| compound | space group | system | method | work function [eV] |
|---|---|---|---|---|
| AsIr2Ru2Si3 | #14 | (100) face | r2SCAN meta-GGA | 5.0 |
| Ni-Cu-Au compound NiCu2Au5 | #55 | (110) face, no spin | r2SCAN meta-GGA | 4.9 |
| hafnium tin carbide (Hf6Sn3C4) | #187 | (0001) face | r2SCAN meta-GGA | 5.2 |
| ordered ScAs0.5P0.5 | #166 | (10-14) face | DFT-LDA | 4.6 |
| thulium rhodium germanide (Tm2RhGe2) | #12 | (001) face | r2SCAN meta-GGA | 3.7 |
| lutetium tantalum carbide (LuTa2C3) | #12 | (10-1) face | r2SCAN meta-GGA | 3.4 |
| yttrium aluminum nitride (Y4AlN3) | #194 | (21-30) face | r2SCAN+rVV10 | 2.6 |
| D022 titanium trialuminide | - | (110) face | r2SCAN meta-GGA | 4.2 |